With r²SCAN+rVV10, we obtain for the etch step (*O)SiF3 + CHF3(g) → *OCHF2 + SiF4(g) (CHF3 breaking the last Si-O back bond; once the site has reacted with 2 HF) on α-cristobalite SiO$_{2}$(101) surface with 4.9 single silanols/nm² (1.63 nm² surface cell) (remark: charges from the smooth valence density) a Bader effective charge of the reacting Si atom at the reaction's saddle point of 3.32 e, a Bader effective charge of the reacting O atom at the reaction's saddle point of -1.56 e, a Bader effective charge of the reacting C atom at the reaction's saddle point of 1.59 e and a Bader effective charge of the reacting F atom at the reaction's saddle point of -0.84 e.